DFT results

compound & system & method & lattice thermal conductivity (κ$_{xx}$ + κ$_{yy}$ + κ$_{zz}$)/3 at 600 K in r2SCAN [W m⁻¹ K⁻¹] & lowest directional κ$_{L}$ at 600 K (r2SCAN, phonon BTE) [W m⁻¹ K⁻¹] & lattice thermal conductivity anisotropy ratio κ$_{max}$/κ$_{min}$ at 600 K (BTE, r2SCAN) & mean relative spectral width of the phonon modes at 600 K from Boltzmann transport theory at the r²SCAN level [%] & fraction of the phonon thermal conductivity carried by interband tunneling at 600 K (r2SCAN BTE) [%] \\
\hline
alpha-quartz SiO$_{2}$ & temperature: 600 & Boltzmann equation in r2SCAN & 3 & 2.55 & 1.55 & 4.10 & 25.00 \\